Simulation summary

Within B2GP-PLYP-D3(BJ)//ωB97X-D3(BJ), the electron-induced dipolar dissociation of gaseous Si3Cl8 into Cl⁻ and rearranged SiCl3SiClSiCl3⁺ (parent molecule: octachlorotrisilane) (remark: not checked against measurements) is found to have a thermodynamic threshold (T = 0 K) of 8.43 eV.
Within PBE0-D3(BJ)//ωB97X-D3(BJ), the gas-phase dissociative ionization e⁻ + CuCl(PMe3) → Cu(PMe3) + Cl⁺ + 2 e⁻ (remark: not checked against measurements) is found to have a thermodynamic threshold (T = 0 K) of 18.07 eV.
the SOBr + Br⁺ + 2e⁻ channel in the electron ionization of gas-phase SOBr2 was studied in PBE0-D3(BJ)//ωB97X-D3(BJ) (remark: not checked against measurements), where its thermodynamic threshold (T = 0 K) equals 13.40 eV.
Within ωB97M-V//ωB97X-D3(BJ), the HOSFO + O⁻ channel of DEA to gaseous FSO3H (parent molecule: fluorosulfonic acid) (remark: not checked against measurements) is found to have a thermodynamic threshold (T = 0 K) of 2.79 eV.
Within ωB97M-V//ωB97X-D3(BJ), the gas-phase ion-pair formation e⁻ + PH(NMe2) → P(NMe2)⁺ + H⁻ + e⁻ (remark: not checked against measurements) is found to have a thermodynamic threshold (T = 0 K) of 9.21 eV.
the gas-phase dissociative electron attachment e⁻ + Rh(EtCp)(CO)2 → Rh(EtCp)(CO)⁻ + CO was studied in B2GP-PLYP-D3(BJ)//ωB97X-D3(BJ) (remark: not checked against measurements), where its thermodynamic threshold (T = 0 K) equals 0.92 eV.
Within ωB97M-V//ωB97X-D3(BJ), e + InBr2I → I + InBr2+ + 2e (dissociative ionization, gas phase) (remark: not checked against measurements) is found to have a thermodynamic threshold (T = 0 K) of 10.32 eV.
Within B2GP-PLYP-D3(BJ)//ωB97X-D3(BJ), the gas-phase dissociative electron attachment e⁻ + Rh(allyl)2 → Rh(allyl) + allyl⁻ (remark: not checked against measurements) is found to have a thermodynamic threshold (T = 0 K) of 2.09 eV.
the gas-phase ion-pair formation e⁻ + Nb(NtBu)Cl → Nb(NtBu)⁺ + Cl⁻ + e⁻ was studied in B2GP-PLYP-D3(BJ)//ωB97X-D3(BJ) (remark: not checked against measurements), where its thermodynamic threshold (T = 0 K) equals 7.69 eV.
Within B2GP-PLYP-D3(BJ)//ωB97X-D3(BJ), the gas-phase ion-pair formation e⁻ + iPrCpH → iPrCp⁺ (rearranged) + H⁻ + e⁻ (parent molecule: 1-isopropylcyclopentadiene) (remark: not checked against measurements) is found to have a thermodynamic threshold (T = 0 K) of 9.86 eV.
the gas-phase ion-pair formation e⁻ + HfEtCl → HfCl⁺ + C2H5⁻ + e⁻ was studied in CCSD(T)//ωB97X-D3(BJ) (remark: not checked against measurements; the spin-orbit correction may lower a closed shell slightly too much), where its thermodynamic threshold (T = 0 K) equals 10.23 eV.
Within CCSD(T)//ωB97X-D3(BJ), the gas-phase dissociative ionization e⁻ + SnH3Et → SnH2Et + H⁺ + 2 e⁻ (remark: not checked against measurements) is found to have a thermodynamic threshold (T = 0 K) of 16.83 eV.